Simulation summary

hydroxylated monoclinic HfO2(001), with 7.6 bridging OH per nm², surface Hf atom (bonded to 6 O, and to O of the adsorbate; 1.1 Å below the adsorbate-free surface's top heavy atom) beside intact adsorbed EtOH, coverage 0.95 per nm² / PBEsol ΔSCF on r2SCAN+rVV10 geometries (remark: its lab check passed, but had no case like this; less sure for a transition metal in a compound) / E$_B$(Hf 4f7/2) − E$_B$(substrate Hf 4f7/2): 0.06 eV